Computed values

Q: What does r²SCAN give for TaPd3Zn2 (P4/mmm)?
A: The formation energy per atom is -0.5 eV per atom.

Task: estimate the r²SCAN result for Zr3IrN (Cmcm).
Answer: formation energy per atom -1.3 eV per atom

Q: What does r²SCAN give for BaSrHfO4 (I4mm)?
A: The formation energy per atom is -3.4 eV per atom.

Q: What does r²SCAN give for ThRhSn (P-62m)?
A: The formation energy per atom is -1.0 eV per atom.